GeSiC2 in P-4m2, tetragonal, (001) in-plane biaxial strain of -2.25% by GGA-PBE (remark: without LO-TO splitting) → ω_max(Γ) 797 cm-1